First-principles data

DyAu₂Al₂ [P4/nmm], (100) surface, slab thickness = 4.3 Å; BLYP+U+SOC; vacuum work function 3.61 eV